Computed values

At the GGA-PBEsol level, Co diffusion along the Σ7 (21-30)[0001] symmetric tilt grain boundary in hcp Ru (remark: the same calculation in r2SCAN missed its lab check) shows an energy of Co in the substitutional position above its ground-state configuration there of 0.00 eV, an energy of the Co_Ru–V_Ru pair relative to the most stable Co state there of 0.95 eV and an energy of the Co interstitial/interstitialcy relative to the lowest-energy Co configuration there of 0.56 eV.